Simulation summary

## monoclinic ZrO<sub>2</sub>, yttrium–nitrogen complex (Y<sub>Zr</sub>–N<sub>O</sub>), charge +3, spin 1/2, on the O site with 3 Zr at a mean 2.09 Å, about C1 symmetry, nucleus: Zr with 7 O at 2.02 to 2.31 Å and 1 N at 2.62 Å, 2.62 Å from the atom with the most spin
HSE06 results
remark: the isotropic part is numerically unsure by about 3 MHz; the isotropic part lacks core polarization
principal ⁹¹Zr hyperfine value (smallest in size): -8.20 MHz
principal ⁹¹Zr hyperfine value (middle in size): -9.47 MHz
principal ⁹¹Zr hyperfine value (largest in size): -12.0 MHz